First-principles data

transition-state theory on optB88-vdW//r2SCAN+rVV10 (no better than guessing on published processes) gives the initial uptake of RuO4 after the inhibitor trichloro(propyl)silane (100 Pa; a layer with a one-molecule gap in each cell wherever it stays) on bare Cu(111) against SiOCH (modelled by methylated amorphous SiO2 with 2.8 Si-CH3 and 1.4 OH per nm²) (precursor at 10 Pa) (remark: r2SCAN+rVV10 missed its lab check on sticking probabilities; first steps on ideal surfaces, not a film's selectivity; one patch of a glass that a learned potential made; the slab may have a lower form; this approach missed its lab check on selectivity; uptake on Cu(111) may be too high; uptake on SiOCH may be too low) a log10 of the uptake rate on Cu(111) over that on SiOCH (150 °C) of 12.0, a log10 of the uptake rate on Cu(111) over that on SiOCH (250 °C) of 10.5 and a log10 of the uptake rate on Cu(111) over that on SiOCH (350 °C) of 9.5.